Task: estimate the r2SCAN result for La3IrPt2Sn3 [P-62m].
Answer: D_calc 10.58 g/cm³, cohesive energy (E_coh) 5.56 eV/atom and density of states at the Fermi level 0.304 per eV per atom

Task: estimate the r2SCAN result for orthorhombic Pb2Si5N8 [Pmn2_1, no. 31].
Answer: D_calc 5.98 g/cm³, ΔE vs. competing phases 73 meV/atom and cohesive energy (E_coh) 5.41 eV/atom

Task: estimate the PBEsol result for Sc3GaS6 [Cmc21].
Answer: D_calc 3.43 g/cm³

Task: estimate the r2SCAN result for hexagonal K2SiF6 [P63mc].
Answer: D_calc 2.95 g/cm³, ΔE vs. competing phases -73 meV/atom and cohesive energy (E_coh) 4.71 eV/atom
When K2SiF6 (hieratite, Fm-3m) is measured, the density is 2.719 g/cm³ (from X-ray cell).

Task: estimate the r2SCAN result for La2IO6Cl [P1].
Answer: D_calc 5.42 g/cm³, ΔE vs. competing phases 37 meV/atom and cohesive energy (E_coh) 4.90 eV/atom

Task: estimate the r2SCAN result for rhombohedral KHS [R3m, no. 160].
Answer: D_calc 1.73 g/cm³, ΔE vs. competing phases -168 meV/atom and cohesive energy (E_coh) 2.96 eV/atom
In experiments on KHS (B22, R-3m), the density is 1.71 g/cm³.

Task: estimate the r2SCAN result for NbP2 [C2/m].
Answer: D_calc 5.33 g/cm³, cohesive energy (E_coh) 5.17 eV/atom and density of states at the Fermi level 0.041 per eV per atom
When it is measured, the density is 5.392 g/cm³ (X-ray).

Q: What does LDA give for Nb3N4 [P-6m2]?
A: The D_calc is 7.75 g/cm³ and the density of states at the Fermi level is 0.47 per eV per atom.

Q: What does r²SCAN+rVV10 give for orthorhombic ordered Na0.5Li0.5Cl [Pmc2_1, no. 26]?
A: The D_calc is 1.74 g/cm³ and the cohesive energy (E_coh) is 3.40 eV/atom.

Q: What does r2SCAN give for wurtzite SiC?
A: The D_calc is 3.22 g/cm³ and the cohesive energy (E_coh) is 6.44 eV/atom.
As measured, it has a density of 3.2 g/cm³ (2H wurtzite, single crystal, X-ray density, X-ray diffraction). As measured, SiC (β (cubic), F-43m) has a cohesive energy of 6.34 eV per atom.

Q: What does r²SCAN+rVV10 give for LuAlB4 [Cmmm]?
A: The D_calc is 6.98 g/cm³, the ΔE vs. competing phases is -38 meV/atom, the cohesive energy (E_coh) is 6.14 eV/atom and the density of states at the Fermi level is 0.11 per eV per atom.

Q: What does r2SCAN give for orthorhombic Be2PI [Pna2_1, no. 33]?
A: The D_calc is 3.65 g/cm³, the ΔE vs. competing phases is 114 meV/atom and the cohesive energy (E_coh) is 3.40 eV/atom.

Task: estimate the r2SCAN result for monoclinic TlAg3S2 [C2/m, no. 12].
Answer: D_calc 7.36 g/cm³, ΔE vs. competing phases 33 meV/atom and cohesive energy (E_coh) 2.96 eV/atom

Task: estimate the r2SCAN result for tetragonal LiBa2LaPb2 [P-4m2, no. 115].
Answer: D_calc 6.12 g/cm³, ΔE vs. competing phases -8 meV/atom and cohesive energy (E_coh) 3.25 eV/atom

Q: What does PBE give for monoclinic TlSbS2 [C2/c, no. 15]?
A: The D_calc is 5.25 g/cm³, the ΔE vs. competing phases is 8 meV/atom and the cohesive energy (E_coh) is 3.04 eV/atom.
Experiment gives TlSbS2 (weissbergite, P-1) a density of 5.79 g/cm³.

Q: What does r²SCAN+rVV10 give for trigonal BiSbSe2Br2 [P3m1, no. 156]?
A: The D_calc is 5.84 g/cm³, the ΔE vs. competing phases is 28 meV/atom and the cohesive energy (E_coh) is 2.82 eV/atom.

Q: What does r²SCAN+rVV10 give for orthorhombic Cs2Sn2BrCl5 [Pmc2_1, no. 26]?
A: The D_calc is 3.67 g/cm³, the ΔE vs. competing phases is 16 meV/atom and the cohesive energy (E_coh) is 3.30 eV/atom.

Task: estimate the r²SCAN+rVV10 result for rhombohedral ordered Hf0.8Ti0.2N [R-3m, no. 166].
Answer: D_calc 12.42 g/cm³, ΔE vs. competing phases 44 meV/atom, cohesive energy (E_coh) 7.53 eV/atom and density of states at the Fermi level 0.33 per eV per atom

Task: estimate the r2SCAN result for orthorhombic BaTaO3Br [Cmc2_1, no. 36].
Answer: D_calc 6.40 g/cm³ and cohesive energy (E_coh) 6.27 eV/atom

Q: What does r²SCAN+rVV10 give for CsCuS [Cmcm]?
A: The D_calc is 4.14 g/cm³, the ΔE vs. competing phases is 46 meV/atom and the cohesive energy (E_coh) is 3.51 eV/atom.

Q: What does r²SCAN+rVV10 give for cubic Nb6NiPd [Pm-3, no. 200]?
A: The D_calc is 8.99 g/cm³, the ΔE vs. competing phases is 50 meV/atom, the cohesive energy (E_coh) is 6.36 eV/atom and the density of states at the Fermi level is 1.00 per eV per atom.

Q: What does r²SCAN+rVV10 give for orthorhombic Nb3O7I [Ama2, no. 40] (spin-unpolarized)?
A: The D_calc is 4.91 g/cm³ and the cohesive energy (E_coh) is 6.43 eV/atom.

Q: What does r2SCAN give for rhombohedral LaThP2 [R-3m, no. 166]?
A: The D_calc is 6.79 g/cm³, the ΔE vs. competing phases is -4 meV/atom, the cohesive energy (E_coh) is 5.97 eV/atom and the density of states at the Fermi level is 0.38 per eV per atom.

Task: estimate the r2SCAN result for LiGa3O2F6 [P-3m1].
Answer: D_calc 4.57 g/cm³, ΔE vs. competing phases 45 meV/atom and cohesive energy (E_coh) 4.44 eV/atom